First-principles data

[rev-vdW-DF2] adsorbed BH3 on Ru(0001) with preadsorbed F at 11.8 atoms/nm², surface cell area 1.02 nm²: shortest B–Ru bond length between adsorbate and surface = 2.17 Å, shortest H–Ru bond length between adsorbate and surface = 1.86 Å, longest B–H bond in the adsorbed species = 1.30 Å